Computed values

compound; system; theory; remark; result
Pca2₁ Hf₀.₅Zr₀.₅O₂ with Sc on 6.25% and Ta on 6.25% of the cation sites; stress-free, one quasi-random Hf14Zr14Sc2Ta2O64 cell, single domain, axis 1 the long one and 3 along the polarization as counted from fluorite; HSE06 hybrid DFT; not checked against measurements; "piezoelectric strain constant d33 -1.6 pm/V; piezoelectric strain constant d31 -4.9 pm/V; piezoelectric strain constant d32 -1.8 pm/V; piezoelectric strain constant d15 -4.3 pm/V; piezoelectric strain constant d24 6.2 pm/V; d33,f piezo coefficient of a clamped thin film (c-axis direction) -3.40 pm/V"
wurtzite Al₀.₇₅Sc₀.₂₅N co-doped with Mg (2.08% of cation sites) and Zr (2.08% of cation sites); stress-free, one quasi-random Al34Sc12ZrMgN48 cell, single domain; r2SCAN meta-GGA; the same calculation in r2SCAN+rVV10 missed its lab check; "piezoelectric strain constant d33 14.6 pm/V; piezoelectric strain constant d31 -5.4 pm/V; piezoelectric strain constant d15 -2.6 pm/V; d33,f piezo coefficient of a clamped thin film (c-axis direction) 8.97 pm/V"
wurtzite GaN co-doped with Zn (4.17% of cation sites) and Si (4.17% of cation sites); stress-free, one quasi-random Ga44Zn2Si2N48 cell, single domain; DFT (PBEsol); the same calculation in r2SCAN+rVV10 missed its lab check; "piezoelectric strain constant d33 2.7 pm/V; piezoelectric strain constant d31 -1.4 pm/V; piezoelectric strain constant d15 -3.2 pm/V; d33,f piezo coefficient of a clamped thin film (c-axis direction) 1.96 pm/V"
wurtzite Al0.75Sc0.25N with Zn on 4.17% of the cation sites and Zr on 4.17% of the cation sites; stress-free, one quasi-random Al32Sc12Zr2Zn2N48 cell, single domain; DFT (PBEsol); the same calculation in r2SCAN+rVV10 missed its lab check; "piezoelectric strain constant d33 23.1 pm/V; piezoelectric strain constant d31 -8.5 pm/V; piezoelectric strain constant d15 -3.3 pm/V; d33,f piezo coefficient of a clamped thin film (c-axis direction) 12.32 pm/V"
wurtzite AlN with Sc on 50% of the cation sites, with the dopants filling whole columns along c; stress-free, Al24Sc24N48 cell, single domain; DFT-LDA; "uncertain, as one strain is very soft; functionals disagree widely"; piezoelectric strain constant d33 188.2 pm/V
wurtzite Ga0.75Sc0.25N with In on 2.08% of the cation sites; stress-free, one quasi-random Ga35Sc12InN48 cell, single domain; r2SCAN+rVV10; this method missed its lab check; "piezoelectric strain constant d33 8.9 pm/V; piezoelectric strain constant d31 -3.6 pm/V; piezoelectric strain constant d15 -3.6 pm/V; d33,f piezo coefficient of a clamped thin film (c-axis direction) 5.64 pm/V"
polar o-ZrO₂ with 12.5% of the cations replaced by Sb and 3.12% of the O sites left vacant as compensation; stress-free, one quasi-random Zr28Sb4O62 cell, single domain, axis 1 the long one and 3 along the polarization as counted from fluorite; r2SCAN meta-GGA; "not checked against measurements; uncertain, as one strain is very soft; functionals disagree widely"; piezoelectric strain constant d33 -240.9 pm/V
wurtzite AlN co-doped with Mg (16.7% of cation sites) and Sn (16.7% of cation sites); stress-free, one quasi-random Al32Mg8Sn8N48 cell, single domain; r2SCAN meta-GGA; the same calculation in r2SCAN+rVV10 missed its lab check; "piezoelectric strain constant d33 6.6 pm/V; piezoelectric strain constant d31 -2.8 pm/V; piezoelectric strain constant d15 -3.6 pm/V; d33,f piezo coefficient of a clamped thin film (c-axis direction) 4.85 pm/V"
Al–Sc co-doped polar o-phase ZrO₂ (Pca2_1) with Al on 6.25% and Sc on 6.25% of cation sites, compensated by vacancies on 3.12% of O sites; stress-free, one quasi-random Zr28Al2Sc2O62 cell, single domain, axis 1 the long one and 3 along the polarization as counted from fluorite; DFT (PBEsol); "not checked against measurements; a more distorted form of the stress-free polar phase is lower"; "piezoelectric strain constant d33 -4.7 pm/V; piezoelectric strain constant d31 2.6 pm/V; piezoelectric strain constant d32 -3.3 pm/V; piezoelectric strain constant d15 1.7 pm/V; piezoelectric strain constant d24 14.7 pm/V; d33,f piezo coefficient of a clamped thin film (c-axis direction) -5.11 pm/V"
polar o-HfO₂ with 6.25% of the cations replaced by Be and 3.12% of the O sites left vacant as compensation; stress-free, one quasi-random Hf30Be2O62 cell, single domain, axis 1 the long one and 3 along the polarization as counted from fluorite; r2SCAN+rVV10; not checked against measurements; "piezoelectric strain constant d33 -1.7 pm/V; piezoelectric strain constant d31 -2.5 pm/V; piezoelectric strain constant d32 -1.8 pm/V; piezoelectric strain constant d15 0.1 pm/V; piezoelectric strain constant d24 8.8 pm/V; d33,f piezo coefficient of a clamped thin film (c-axis direction) -3.01 pm/V"
wurtzite-structure GaN with 41.7% of its cation sites occupied by Y; stress-free, one quasi-random Ga28Y20N48 cell, single domain; DFT-LDA; the same calculation in r2SCAN+rVV10 missed its lab check; "piezoelectric strain constant d33 27.1 pm/V; piezoelectric strain constant d31 -11.6 pm/V; piezoelectric strain constant d15 -6.8 pm/V; d33,f piezo coefficient of a clamped thin film (c-axis direction) 11.65 pm/V"
wurtzite Al₀.₇₅Sc₀.₂₅N co-doped with Mg (2.08% of cation sites) and Hf (2.08% of cation sites); stress-free, one quasi-random Al34Sc12HfMgN48 cell, single domain; r2SCAN meta-GGA; the same calculation in r2SCAN+rVV10 missed its lab check; "piezoelectric strain constant d33 14.6 pm/V; piezoelectric strain constant d31 -5.4 pm/V; piezoelectric strain constant d15 -2.6 pm/V; d33,f piezo coefficient of a clamped thin film (c-axis direction) 8.98 pm/V"
wurtzite-structure AlN with 25% of its cation sites occupied by Sc; stress-free, one quasi-random Al36Sc12N48 cell, single domain; DFT-LDA; -; "piezoelectric strain constant d33 19.2 pm/V; piezoelectric strain constant d31 -7.0 pm/V; piezoelectric strain constant d15 -2.8 pm/V; d33,f piezo coefficient of a clamped thin film (c-axis direction) 10.84 pm/V"
AlN (wurtzite), Ge content 6.25% of cation sites, compensating cation vacancies 2.08% of cation sites; stress-free, one quasi-random Al44Ge3N48 cell, single domain; r2SCAN+rVV10; this method missed its lab check; "piezoelectric strain constant d33 5.6 pm/V; piezoelectric strain constant d31 -2.3 pm/V; piezoelectric strain constant d15 -2.7 pm/V; d33,f piezo coefficient of a clamped thin film (c-axis direction) 4.25 pm/V"
wurtzite-structure BeO with 50% of its cation sites occupied by Mg; stress-free, one quasi-random Be24Mg24O48 cell, single domain; r2SCAN+rVV10; not checked against measurements; "piezoelectric strain constant d33 23.9 pm/V; piezoelectric strain constant d31 -9.6 pm/V; piezoelectric strain constant d15 -2.4 pm/V; d33,f piezo coefficient of a clamped thin film (c-axis direction) 11.98 pm/V"
polar orthorhombic (Pca2_1) HfO₂, Si on 6.25% of cation sites, uncompensated O vacancies on 1.56% of O sites; stress-free, one quasi-random Hf30Si2O63 cell, single domain, axis 1 the long one and 3 along the polarization as counted from fluorite; r2SCAN meta-GGA; not checked against measurements; "piezoelectric strain constant d33 -3.2 pm/V; piezoelectric strain constant d31 -6.5 pm/V; piezoelectric strain constant d32 -0.1 pm/V; piezoelectric strain constant d15 -10.0 pm/V; piezoelectric strain constant d24 8.4 pm/V; d33,f piezo coefficient of a clamped thin film (c-axis direction) -4.63 pm/V"
wurtzite-structure ZnO with 33.3% of its cation sites occupied by Sr; stress-free, one quasi-random Zn32Sr16O48 cell, single domain; DFT-LDA; "the same calculation in r2SCAN+rVV10 missed its lab check; uncertain, as one strain is very soft; linear only in small strains"; "piezoelectric strain constant d33 43.4 pm/V; piezoelectric strain constant d31 -24.6 pm/V; piezoelectric strain constant d15 -36.0 pm/V"
Pca2₁ HfO₂ with Al on 3.12% and Ta on 3.12% of the cation sites; stress-free, one quasi-random Hf30AlTaO64 cell, single domain, axis 1 the long one and 3 along the polarization as counted from fluorite; r2SCAN meta-GGA; not checked against measurements; "piezoelectric strain constant d33 -1.6 pm/V; piezoelectric strain constant d31 -5.5 pm/V; piezoelectric strain constant d32 -1.6 pm/V; piezoelectric strain constant d15 -4.6 pm/V; piezoelectric strain constant d24 7.0 pm/V; d33,f piezo coefficient of a clamped thin film (c-axis direction) -3.43 pm/V"
wurtzite-structure Al₀.₆₇Sc₀.₃₃N with 4.17% of its cation sites occupied by B; stress-free, one quasi-random Al30Sc16B2N48 cell, single domain; DFT (PBEsol); the same calculation in r2SCAN+rVV10 missed its lab check; "piezoelectric strain constant d33 34.2 pm/V; piezoelectric strain constant d31 -12.3 pm/V; piezoelectric strain constant d15 -2.4 pm/V; d33,f piezo coefficient of a clamped thin film (c-axis direction) 16.41 pm/V"
vacancy-compensated Na-doped wurtzite ZnO (Na on 4.17% of cation sites, vacancies on 2.08% of O sites); stress-free, one quasi-random Zn46Na2O47 cell, single domain; r2SCAN meta-GGA; the same calculation in r2SCAN+rVV10 missed its lab check; "piezoelectric strain constant d33 13.3 pm/V; piezoelectric strain constant d31 -6.4 pm/V; piezoelectric strain constant d15 -13.6 pm/V; d33,f piezo coefficient of a clamped thin film (c-axis direction) 6.47 pm/V"
wurtzite AlN co-doped with Ca (8.33% of cation sites) and Sn (8.33% of cation sites); stress-free, one quasi-random Al40Ca4Sn4N48 cell, single domain; r2SCAN+rVV10; this method missed its lab check; "piezoelectric strain constant d33 6.8 pm/V; piezoelectric strain constant d31 -2.9 pm/V; piezoelectric strain constant d15 -3.9 pm/V; d33,f piezo coefficient of a clamped thin film (c-axis direction) 4.78 pm/V"
polar orthorhombic (Pca21) Hf0.5Zr0.5O2 with Sm on 6.25% of the cation sites and compensating vacancies on 1.56% of the O sites; stress-free, one quasi-random Hf15Zr15Sm2O63 cell, single domain, axis 1 the long one and 3 along the polarization as counted from fluorite; DFT-LDA; not checked against measurements; "piezoelectric strain constant d33 -3.5 pm/V; piezoelectric strain constant d31 -0.3 pm/V; piezoelectric strain constant d32 -2.8 pm/V; piezoelectric strain constant d15 -1.5 pm/V; piezoelectric strain constant d24 8.5 pm/V; d33,f piezo coefficient of a clamped thin film (c-axis direction) -4.62 pm/V"
polar orthorhombic (Pca21) HfO2 with Y on 3.12% of the cation sites, Gd on 3.12% of the cation sites and compensating vacancies on 1.56% of the O sites; stress-free, one quasi-random Hf30YGdO63 cell, single domain, axis 1 the long one and 3 along the polarization as counted from fluorite; HSE06 hybrid DFT; not checked against measurements; "piezoelectric strain constant d33 -1.7 pm/V; piezoelectric strain constant d31 -3.5 pm/V; piezoelectric strain constant d32 -1.7 pm/V; piezoelectric strain constant d15 -3.6 pm/V; piezoelectric strain constant d24 5.4 pm/V; d33,f piezo coefficient of a clamped thin film (c-axis direction) -3.17 pm/V"
polar o-HfO₂ with 6.25% of the cations replaced by Ca and 3.12% of the O sites left vacant as compensation; stress-free, one quasi-random Hf30Ca2O62 cell, single domain, axis 1 the long one and 3 along the polarization as counted from fluorite; HSE06 hybrid DFT; not checked against measurements; "piezoelectric strain constant d33 -1.2 pm/V; piezoelectric strain constant d31 -2.9 pm/V; piezoelectric strain constant d32 -2.2 pm/V; piezoelectric strain constant d15 -3.5 pm/V; piezoelectric strain constant d24 4.9 pm/V; d33,f piezo coefficient of a clamped thin film (c-axis direction) -2.64 pm/V"
wurtzite AlN carrying Ca on the cation sublattice at 4.17% site occupancy and O on the anion sublattice at 4.17% site occupancy; stress-free, one quasi-random Al46Ca2N46O2 cell, single domain; r2SCAN+rVV10; this method missed its lab check; "piezoelectric strain constant d33 6.2 pm/V; piezoelectric strain constant d31 -2.5 pm/V; piezoelectric strain constant d15 -3.0 pm/V; d33,f piezo coefficient of a clamped thin film (c-axis direction) 4.60 pm/V"
polar orthorhombic (Pca2_1) HfO₂, Zr on 75% of cation sites, dopants filling adjacent cation planes in turn, planes normal to the polar phase's c axis; stress-free, Zr24Hf8O64 cell, single domain, axis 1 the long one and 3 along the polarization as counted from fluorite; r2SCAN meta-GGA; not checked against measurements; "piezoelectric strain constant d33 -1.8 pm/V; piezoelectric strain constant d31 -3.7 pm/V; piezoelectric strain constant d32 -2.6 pm/V; piezoelectric strain constant d15 -3.5 pm/V; piezoelectric strain constant d24 8.0 pm/V; d33,f piezo coefficient of a clamped thin film (c-axis direction) -3.66 pm/V"
polar o-HfO₂ with 6.25% of the cations replaced by Eu and 1.56% of the O sites left vacant as compensation; stress-free, one quasi-random Hf30Eu2O63 cell, single domain, axis 1 the long one and 3 along the polarization as counted from fluorite; HSE06 hybrid DFT; not checked against measurements; "piezoelectric strain constant d33 -1.8 pm/V; piezoelectric strain constant d31 -3.8 pm/V; piezoelectric strain constant d32 -1.7 pm/V; piezoelectric strain constant d15 -3.9 pm/V; piezoelectric strain constant d24 5.5 pm/V; d33,f piezo coefficient of a clamped thin film (c-axis direction) -3.33 pm/V"
Pca2₁ HfO₂ with La on 3.12% and Ta on 3.12% of the cation sites; stress-free, one quasi-random Hf30LaTaO64 cell, single domain, axis 1 the long one and 3 along the polarization as counted from fluorite; r2SCAN+rVV10; not checked against measurements; "piezoelectric strain constant d33 -2.4 pm/V; piezoelectric strain constant d31 -3.2 pm/V; piezoelectric strain constant d32 -1.6 pm/V; piezoelectric strain constant d15 -2.6 pm/V; piezoelectric strain constant d24 7.0 pm/V; d33,f piezo coefficient of a clamped thin film (c-axis direction) -3.89 pm/V"
wurtzite-structure AlN with 4.17% of its cation sites occupied by Gd; stress-free, one quasi-random Al46Gd2N48 cell, single domain; r2SCAN+rVV10; this method missed its lab check; "piezoelectric strain constant d33 5.8 pm/V; piezoelectric strain constant d31 -2.4 pm/V; piezoelectric strain constant d15 -3.1 pm/V; d33,f piezo coefficient of a clamped thin film (c-axis direction) 4.30 pm/V"
polar orthorhombic (Pca21) Hf0.75Zr0.25O2 with Al on 12.5% of the cation sites and compensating vacancies on 3.12% of the O sites; stress-free, one quasi-random Hf21Zr7Al4O62 cell, single domain, axis 1 the long one and 3 along the polarization as counted from fluorite; r2SCAN meta-GGA; "not checked against measurements; uncertain, as one strain is very soft"; "piezoelectric strain constant d33 -7.8 pm/V; piezoelectric strain constant d31 -10.2 pm/V; piezoelectric strain constant d32 2.0 pm/V; piezoelectric strain constant d15 -2.1 pm/V; piezoelectric strain constant d24 4.8 pm/V"
wurtzite-structure GaN with 4.17% of its cation sites occupied by La; stress-free, one quasi-random Ga46La2N48 cell, single domain; r2SCAN meta-GGA; the same calculation in r2SCAN+rVV10 missed its lab check; "piezoelectric strain constant d33 3.0 pm/V; piezoelectric strain constant d31 -1.6 pm/V; piezoelectric strain constant d15 -3.9 pm/V; d33,f piezo coefficient of a clamped thin film (c-axis direction) 2.15 pm/V"
wurtzite-structure GaN with 8.33% of its cation sites occupied by Lu; stress-free, one quasi-random Ga44Lu4N48 cell, single domain; r2SCAN+rVV10; this method missed its lab check; "piezoelectric strain constant d33 4.3 pm/V; piezoelectric strain constant d31 -2.1 pm/V; piezoelectric strain constant d15 -3.4 pm/V; d33,f piezo coefficient of a clamped thin film (c-axis direction) 3.03 pm/V"